DFT results

Q: What does PBE+D3(BJ) give for Zr2SSeTe2 in P3m1?
A: The formation energy from the elements is -1.19 eV/atom.

Q: What does PET-OMat-S (machine-learned potential) give for trigonal RhCo4Ni in P3m1?
A: The incompressibility is 181 GPa.

Task: estimate the PET-OMat-S (machine-learned potential) result for hexagonal La2Sn in P63/mmc (on the lattice of La2Pb) (remark: without LO-TO splitting).
Answer: maximum zone-center phonon frequency (no LO-TO splitting) 123 1/cm

Q: What does mBJ give for half-Heusler ScNiSb in F-43m (remark: doubtful: the gap is so narrow that the bands may be inverted)?
A: The directionally averaged hole effective mass (harmonic mean) is 0.335 m_e.